{"compound": "rhombohedral In3GaN4", "space_group": "R-3m, rhombohedral", "system": "neutral N vacancy (next to 3 Ga and 3 In), 32-atom cell, μ_i = μ_i(pure element)", "method": "optPBE-vdW", "remark": "doubtful", "ΔE_f [eV]": 0.98}
{"compound": "CdZn5O6", "space_group": "P31m", "system": "neutral Cd-on-Zn antisite (site 1 of 2), 36-atom cell, from the pure elements", "method": "vdW-DF-cx", "remark": "doubtful: it includes the strain energy of another functional's geometry", "ΔE_f [eV]": 1.34}
{"compound": "triclinic Ge8S3Se5", "space_group": "P1, triclinic", "system": "neutral Ge interstitial, 32-atom cell, μ_i = μ_i(pure element)", "method": "rVV10", "ΔE_f [eV]": 2.10}
{"compound": "monoclinic Ga8PAs4Sb3", "space_group": "Cm, monoclinic", "system": "neutral As vacancy (site 4 of 4), 32-atom cell, μ_i = μ_i(pure element)", "method": "MACE-MPA-0 (machine-learned potential)", "ΔE_f [eV]": 2.40}
{"compound": "monoclinic La2Y2Sc2O9", "space_group": "Cm, monoclinic", "system": "neutral Sc-on-Y antisite defect (7-fold site), 30-atom cell, μ_i = μ_i(pure element)", "method": "r2SCAN", "remark": "doubtful: a reported test of magnetic order or of stability may not show what is said of it", "ΔE_f [eV]": -0.20}
{"compound": "trigonal HfSnS2Te2", "space_group": "P3m1, trigonal", "system": "neutral Te-on-S antisite defect (next to 3 Hf), 24-atom cell, μ_i = μ_i(pure element)", "method": "N12", "remark": "doubtful: it includes the strain energy of another functional's geometry", "ΔE_f [eV]": 1.04}
{"compound": "orthorhombic Ta3GeN", "space_group": "Cmcm, orthorhombic", "system": "neutral Ge-on-N antisite defect, 30-atom cell, μ_i = μ_i(pure element)", "method": "r2SCAN", "ΔE_f [eV]": 5.55}
{"compound": "cubic VNi3Se4", "space_group": "P-43m, cubic", "system": "neutral Se vacancy, 32-atom cell, μ_i = μ_i(pure element)", "method": "r2SCAN", "ΔE_f [eV]": 3.16}
{"compound": "triclinic Cs2H2SSe", "space_group": "P1, triclinic", "system": "neutral H vacancy (next to 1 S), 36-atom cell, μ_i = μ_i(pure element)", "method": "r2SCAN", "ΔE_f [eV]": 1.23}
{"compound": "trigonal Hf2SSe3", "space_group": "P3m1, trigonal", "system": "neutral Se vacancy (site 2 of 3), 24-atom cell, μ_i = μ_i(pure element)", "method": "SevenNet-l3i5 (machine-learned potential)", "remark": "doubtful: it includes the strain energy of another functional's geometry", "ΔE_f [eV]": 3.02}
{"compound": "trigonal Hf2Sn2S5Se3", "space_group": "P3m1, trigonal", "system": "neutral S vacancy (site 5 of 5), 48-atom cell, μ_i = μ_i(pure element)", "method": "PET-OMat-S (machine-learned potential)", "remark": "doubtful: it includes the strain energy of another functional's geometry", "ΔE_f [eV]": 3.61}
{"compound": "monoclinic Hf3Zr4TiN8", "space_group": "Cm, monoclinic", "system": "neutral Hf-on-Zr antisite defect (site 1 of 4), 48-atom cell, μ_i = μ_i(pure element)", "method": "r2SCAN", "ΔE_f [eV]": 0.08}
{"compound": "rhombohedral GeSi15", "space_group": "R3, rhombohedral", "system": "neutral Si vacancy (site 1 of 7), 32-atom host supercell, Si-rich regime", "method": "PBEsol", "ΔE_f [eV]": 1.64}
{"compound": "cubic TaFe4In", "space_group": "F-43m, cubic", "system": "neutral In vacancy, 24-atom cell, μ_i = μ_i(pure element)", "method": "TPSS", "remark": "doubtful: it includes the strain energy of another functional's geometry", "ΔE_f [eV]": 3.44}
{"compound": "hexagonal Y4As3Te", "space_group": "P63/mmc, hexagonal", "system": "neutral As vacancy (site 2 of 2), 48-atom cell, μ_i = μ_i(pure element)", "method": "PBEsol", "ΔE_f [eV]": 3.90}
{"compound": "tetragonal CaZn4Ge3", "space_group": "P4/mmm, tetragonal", "system": "neutral Ca vacancy, 32-atom cell, μ_i = μ_i(pure element)", "method": "r2SCAN", "ΔE_f [eV]": 2.21}
{"compound": "rhombohedral Ga3Al4P6As", "space_group": "R3m, rhombohedral", "system": "neutral Al-on-Ga antisite defect (next to 1 As and 3 P), 42-atom cell, μ_i = μ_i(pure element)", "method": "SevenNet-l3i5 (machine-learned potential)", "ΔE_f [eV]": -0.43}
{"compound": "monoclinic Hf2Ti4In3", "space_group": "C2/m, monoclinic", "system": "neutral O interstitial, 27-atom cell, μ_i = μ_i(pure element)", "method": "r2SCAN", "remark": "doubtful", "ΔE_f [eV]": -4.84}
{"compound": "WMoRu4Ir2", "space_group": "Amm2", "system": "neutral Ir vacancy, 32-atom cell, from the pure elements", "method": "OFR2", "remark": "doubtful: it includes the strain energy of another functional's geometry", "ΔE_f [eV]": 3.65}
{"compound": "HfZrSn", "space_group": "Pnma", "system": "neutral Sn vacancy, 24-atom cell, from the pure elements", "method": "PBEsol", "ΔE_f [eV]": 3.85}
{"compound": "orthorhombic ZrTaW14", "space_group": "Cmmm, orthorhombic", "system": "neutral W vacancy (site 3 of 6), 32-atom cell, μ_i = μ_i(pure element)", "method": "SevenNet-0 (machine-learned potential)", "ΔE_f [eV]": 2.22}
{"compound": "Y4AgZn", "space_group": "P4/mmm", "system": "neutral Y-on-Zn antisite, 24-atom cell, from the pure elements", "method": "r2SCAN+SOC", "remark": "doubtful: it includes the strain energy of another functional's geometry", "ΔE_f [eV]": 1.92}
{"compound": "rhombohedral Mn12Ge5", "space_group": "R32, rhombohedral", "system": "neutral Mn-on-Ge antisite defect (10-fold site), 34-atom host supercell, Mn-rich regime", "method": "PBEsol", "remark": "doubtful", "ΔE_f [eV]": 0.54}
{"compound": "Pt2Au13", "space_group": "P-1", "system": "neutral Pt interstitial, 30-atom cell, Pt-rich", "method": "PBEsol", "ΔE_f [eV]": 4.31}